Simulation summary

According to r2SCAN on HSE06 geometries, N on O's site next to a vacancy of Y in cubic Y2O3 in Ia-3 (charge -1, spin 1/2, on the Y site with 6 O at a mean 2.28 Å, about C1 symmetry, nucleus: Y with 6 O at 2.22 to 2.37 Å, 3.31 Å from the atom with the most spin) (remark: this charge is never the stable one; the isotropic part lacks core polarization) has an isotropic part of the ⁸⁹Y hyperfine tensor of -1.06 MHz and a ⁸⁹Y uniaxial hyperfine constant (A∥ − a_iso)/2 of -0.41 MHz.

According to HSE06, the Ga-Y pair (GaHf–YHf) in HfZrO4 in Pc (polar orthorhombic phase, Hf and Zr in alternate (001) planes, charge -1, spin 1/2, about C1 symmetry, nucleus: Y with 7 O at 2.15 to 2.52 Å, part of the defect, 2.52 Å from the atom with the most spin) (remark: a lower, rearranged state exists; the isotropic part lacks core polarization) has an isotropic part of the ⁸⁹Y hyperfine tensor of -0.41 MHz and a ⁸⁹Y uniaxial hyperfine constant (A∥ − a_iso)/2 of -1.17 MHz.

At the r2SCAN on HSE06 geometries level, the Y-Y pair (YLa–YLa) in hexagonal La2O3 (charge -1, spin 1/2, about C1 symmetry, nucleus: Y with 7 O at 2.22 to 2.95 Å, part of the defect, 5.26 Å from the atom with the most spin) (remark: the defect's images may have set the spin's place; the isotropic part lacks core polarization) shows an isotropic part of the ⁸⁹Y hyperfine tensor of 3.33 MHz and a ⁸⁹Y uniaxial hyperfine constant (A∥ − a_iso)/2 of -0.53 MHz.